DFT results

| compound | case | method | remark | average length of the stretching bonds [Å] |
|---|---|---|---|---|
| amorphous SiO2 slab bearing 4.1 OH per square nanometer of surface | band of the Si-O stretch of O bonded to Hf and Si (one mode per cell) at the reacting site after the step O-H* + O-Hf(OMe)3* → (O)2Hf(OMe)2* + MeOH (earlier: Hf(OMe)4 monomer binds at O-H and loses OMe as MeOH), 1.5 nm² cell | DFT-PBEsol | one small patch, and a learned potential made the glass; the product may have lower forms | 1.603 |